Crystal, Symmetry, Case, Method, Remark, Result
AlOs, "Pm-3m, cubic", carbon interstitial paired with an osmium vacancy defect, RPBE + defect scattering theory, not checked against measurements; spin-orbit coupling would change it, "residual resistivity increase per at.% of defects, dilute limit 11.5 μΩ cm per at.%"
AlCu3, "Pmmn, orthorhombic", "O at a vacancy of Cu near Cu on Al's site, in the setting with a < b", LAK + defect scattering theory, not checked against measurements, isotropic average of the dilute-limit defect resistivity per at.% 16.0 μΩ cm per at.%